Computed values

r²SCAN+rVV10 run on hydroxylated (-111) surface of monoclinic HfO₂ (2.3 terminal OH/nm², 2.3 bridging OH/nm², 2.3 H₂O/nm²), Si atom (in Cl4Si2; bonded to Cl and Si, and to 2 O of the surface) of reacted Si2Cl6 (split into Cl4Si2 (on O) and 2 × Cl (on Hf)), at a coverage of 0.76/nm² (remark: other products may be lower) finished: length of the Si–Cl bond = 2.07 Å, d(Si–Si) = 2.37 Å, minimum adsorbate–substrate bond length d(Si–O) = 1.66 Å, longest Si–O(surf) bond length = 1.74 Å, Δz above the uppermost heavy atom of the adsorbate-free surface = 0.4 Å